{"compound": "Ag1 Li3 Lu4 Te8", "space_group": "P3̄m1, #164", "method": "optB88-vdW", "remark": "doubtful: it includes the strain energy of another functional's geometry", "energy of mixing ΔE_mix (reference states: LiLuTe₂ and AgLuTe₂, both in space group P3̄m1) [meV/atom]": 1.553}